Computed values

compound	symmetry	method	remark	result
C22H18CuEr2N2O18	P-1, #2	hybrid DFT (HSE06)	4f levels left out	computed min. direct gap 4.14 eV
monoclinic ThTlCsTe<sub>3</sub>	P2<sub>1</sub>/m	r²SCAN+rVV10	-	average Bader volume of Cs 40.2 Å^3; average Bader volume of Tl 32.3 Å^3; average Bader volume of Th 24.3 Å^3; average Bader volume of Te 50.3 Å^3
RbIn2NpCl6	R3	r²SCAN+U	-	formation energy -1.78 eV per atom
tetragonal Ag<sub>2</sub>Mg<sub>4</sub>Y	P4<sub>2</sub>/mnm	DFT (r2SCAN)	-	closest Mg–Ag contact distance 2.74 Å; closest Y–Ag contact distance 3.28 Å
TiRhIrIn	I-4m2	DFT (r2SCAN)	-	spectral reflectance R(λ) at 450 nm 56 %; spectral reflectance R(λ) at 550 nm 52 %; spectral reflectance R(λ) at 633 nm 52 %; spectral reflectance R(λ) at 650 nm 52 %
tetragonal In<sub>3</sub>Pd<sub>4</sub>Sr<sub>2</sub>Sb	P-4m2	DFT (r2SCAN)	-	Im ε<sub>inter</sub> at ħω = 0.5 eV 83; Im ε<sub>inter</sub> at ħω = 0.75 eV 45; Im ε<sub>inter</sub> at ħω = 1 eV 36; Im ε<sub>inter</sub> at ħω = 1.25 eV 35; Im ε<sub>inter</sub> at ħω = 1.5 eV 25; Im ε<sub>inter</sub> at ħω = 2 eV 9.3
orthorhombic TiMnMg<sub>14</sub>O<sub>16</sub>	Pmmm	r²SCAN+U	-	energy above the ground-state hull 63 meV per atom; D<sub>calc</sub> 3.80 g/cc
tetragonal Zn<sub>2</sub>Mg<sub>4</sub>La	P4<sub>2</sub>/mnm	DFT (r2SCAN)	-	plasma energy 3.35 eV; v<sub>F</sub>,rms 4.48 ×10⁵ m/s; interconnect figure of merit ρλ 21.3 ×10⁻¹⁶ Ω m²; minimum plasma frequency 3.18 eV; Drude plasma energy (maximum over directions) 3.67 eV; ρλ along the most favorable axis 18.4 ×10⁻¹⁶ Ω m²
tetragonal Pa<sub>2</sub>BiTlO<sub>8</sub>	I-4	r²SCAN shifted to the HSE06 gap	-	refractive index in the long-wavelength limit 2.38; high-frequency dielectric constant ε<sub>∞</sub> 5.65; index of refraction at 589 nm 2.48; zero-frequency electronic birefringence Δn(0) 0.035; refractive-index anisotropy at 589 nm 0.044; direct absorption onset at α = 1 μm⁻¹ 3.56 eV
tetragonal AgLi<sub>2</sub>AsS<sub>4</sub>	I-42m	DFT (r2SCAN)	-	energy above the ground-state hull 0.0 meV per atom; energy of cohesion 3.28 eV per atom; D<sub>calc</sub> 3.24 g/cc
orthorhombic CuPdNi<sub>14</sub>	Amm2	DFT (r2SCAN)	-	cell volume per atom 10.9 Å^3/atom
orthorhombic Pt<sub>6</sub>Ca<sub>2</sub>GeP	Pmmn	DFT (r2SCAN)	-	Ca 3d PDOS at E<sub>F</sub> (states/eV/Ca atom) 0.16; Pt 5d PDOS at E<sub>F</sub> (states/eV/Pt atom) 0.37; Ge 4s PDOS at E<sub>F</sub> (states/eV/Ge atom) 0.043; Ge 4p PDOS at E<sub>F</sub> (states/eV/Ge atom) 0.51; P 3p PDOS at E<sub>F</sub> (states/eV/P atom) 0.42
Hg(SeH)Br	Cm	r²SCAN+rVV10 shifted to the HSE06 gap	-	computed onset–gap separation (E<sub>onset</sub> − E<sub>gap</sub>) 0.06 eV; direct absorption onset at α = 10 μm⁻¹ 2.68 eV; direct optical absorption coefficient α at λ = 589 nm 0.00 per μm; limiting efficiency of a 0.5-micrometre-thick solar cell based on the direct absorption spectrum 18.4 %
monoclinic InNaGeS<sub>3</sub>	P2<sub>1</sub>/m	r²SCAN+rVV10	-	in-plane electron mass 0.36 m_0; conduction-band density-of-states effective mass 0.98 m_0; N<sub>C</sub> (300 K) 2.5e+19 per cm³; energy of the next conduction band above the lowest one 0.76 eV; effective mass of holes 0.92 m_0; hole eff. mass (in-plane) 0.63 m_0
URuGa	P-62m	DFT (r2SCAN)	-	Im ε<sub>inter</sub> at ħω = 3 eV 21; Im ε<sub>inter</sub> at ħω = 5 eV 11
monoclinic Ga<sub>3</sub>Mg<sub>7</sub>	C2/m	DFT (r2SCAN)	-	Im ε<sub>inter</sub> at ħω = 0.5 eV 126; Im ε<sub>inter</sub> at ħω = 0.75 eV 75; Im ε<sub>inter</sub> at ħω = 1 eV 51; Im ε<sub>inter</sub> at ħω = 1.25 eV 50; Im ε<sub>inter</sub> at ħω = 1.5 eV 38; Im ε<sub>inter</sub> at ħω = 2 eV 27